[harmonic transition-state theory on r²SCAN+rVV10//rev-vdW-DF2] reaction Rh(C2H4)2(Cp)* → Rh(C2H4)(Cp)* + C2H4* on Rh(111) precovered with 3.8 NH per nm², in-plane cell area 1.57 nm² (remark: the same calculation in rev-vdW-DF2 missed its lab check on clean surfaces' barriers; any barrier to entering the layer is left out; only an estimate, as no saddle converged; the slab's lower magnetic state isn't used; may be too fast, as any rise to the separated fragments isn't counted): log₁₀ of the reaction probability per gas-surface collision at 300 °C, without blocking by the layer = -2.0
[harmonic transition-state theory on rev-vdW-DF2] reaction Cu(acac)2* → Cu(acac)* + acac* on Al-terminated θ-CuAl2(001) precovered with 1.6 acac per nm², 1.83 nm² cell, acac: acetylacetonate (remark: this method missed its lab check on clean surfaces' barriers; the barrier may be far too high, as the path may not begin at the reactant's lowest pose; the saddle has no imaginary mode on a rigid slab; the surface itself rearranges; may be too fast, as any rise to the separated fragments isn't counted): log₁₀ of the reaction probability per gas-surface collision at 300 °C, without blocking by the layer = 0.0
[harmonic transition-state theory on RPBE//rev-vdW-DF2] elementary step Si₂H₆_ad → 2 SiH₃_ad on Mo(110) with an O precoverage of 8.0 × 10¹⁴ atoms/cm², in-plane cell area 1.12 nm² (remark: the layer rearranges into a higher form than its reference, and a lower one may exist): log₁₀ of the reaction probability per gas-surface collision at 300 °C, without blocking by the layer = -0.6
[harmonic transition-state theory on optB88-vdW//rev-vdW-DF2] splitting of surface-bound CH₃CH(CH₃)OH into surface-bound CH₃CH(CH₂)OH and H on the ruthenium (0001) surface already carrying 1.9 ethylcyclopentadienyl ligands per square nanometer, in-plane cell area 1.59 nm² (remark: the same calculation in rev-vdW-DF2 missed its lab check on clean surfaces' barriers; any barrier to entering the layer is left out; may be too fast, as any rise to the separated fragments isn't counted): log₁₀ of the reaction probability per gas-surface collision at 300 °C, without blocking by the layer = -4.9